formula & case & functional & remark & segregation energy per In atom from the film center, negative if favored [eV per In] \\
\hline
free-standing wz-AlN(0001) (bulk space group P6_3mc, thickness of 7 cation layers) & 2×2 slab, 3 OH⁻ on the positive face and 3 H⁺ on the negative face, 1 In on the Al sublattice per 33 Å² cell, in the outermost cation layer next to the OH⁻-covered face & one-shot HSE06 on r²SCAN+rVV10 orbitals and geometries & the same calculation in r2SCAN+rVV10 missed its lab check & -1.220 \\
vacuum-separated Hf0.5Zr0.5O2 (001) slab containing 6 cation layers and constructed from the monoclinic structure (space group P21/c) & layer-ordered Hf/Zr, (2×1) surface cell, no adsorbates, 2 In on Hf sites with 1 O vacancy per 53 Å² cell, dopants one cation layer below the surface on the face with the lower pre-doping vacuum level & LDA on r²SCAN+rVV10 geometries & the same calculation in r2SCAN+rVV10 missed its lab check; includes a lasting rearrangement of the host & -0.204 \\